First-principles data

Hf<sub>6</sub>Sn<sub>2</sub>Ge (P-62m, No. 189) by PET-OMAD-S (machine-learned potential) => formation energy -0.51 eV per atom
Ti4CdCu (Pmmn) by PET-OMat-S (machine-learned potential) => cell volume per atom 17.0 Å³ per atom
Tl2ZrBr6, (001) film, about 12 Å thick (on the ordered crystal's own axes) by N12-SX => E<sub>vac</sub> − E<sub>CBM</sub> 3.38 eV
CsKNiCl5 (Imm2) by DFT (PBEsol) (remark: doubtful: the cell and its end members may not have kept one structure) => energy relative to the composition-weighted average of K<sub>2</sub>NiCl<sub>5</sub> and Cs<sub>2</sub>NiCl<sub>5</sub> in their I4mm forms 9.594 meV atom⁻¹
Ga<sub>12</sub>Sn<sub>3</sub>Sb<sub>6</sub>Te<sub>2</sub>S (Fmm2, No. 42) by PBE0 => cell volume per atom 28.6 Å³ per atom
Hf<sub>3</sub>Pd<sub>2</sub>Al<sub>3</sub> (P-62m, No. 189) by PET-OMAD-S (machine-learned potential) => cell volume per atom 17.9 Å³ per atom
Nb<sub>2</sub>Mo<sub>2</sub>Co<sub>3</sub> (P3m1, No. 156) by DFT (r2SCAN) => cell volume per atom 13.7 Å³ per atom
Sn<sub>8</sub>Bi<sub>2</sub>AsP<sub>3</sub> (Pm, No. 6) by hybrid DFT (HSE06) (remark: doubtful: it includes the strain energy of another functional's geometry) => formation energy 0.09 eV per atom
Sr<sub>2</sub>Pt<sub>4</sub>Ga<sub>3</sub>Bi (C222, No. 21), gallium-site zinc (Zn<sub>Ga</sub>) (4-fold site), 1 in 9 by DFT (r2SCAN) => substitutional energy 0.14 eV
Pt<sub>5</sub>Pd<sub>2</sub>Zn (I4/mmm, No. 139), platinum-site aluminum (Al<sub>Pt</sub>) (next to 8 Pt and 4 Zn), 1 in 25 by optPBE-vdW => N(E) within ~0.4 eV of E<sub>F</sub> 0.990 states/eV per atom
KAsSeO<sub>6</sub> (P312, No. 149) by hybrid DFT (HSE06) => theoretical maximum gap around the Fermi energy 4.761 eV, theoretical HOMO-LUMO gap 4.761 eV
MgZn<sub>2</sub>S<sub>2</sub>Te (Imm2, No. 44), magnesium-site copper (Cu<sub>Mg</sub>), 1 in 5 by hybrid DFT (HSE06) => theoretical maximum gap around the Fermi energy 1.544 eV, theoretical HOMO-LUMO gap 0.000 eV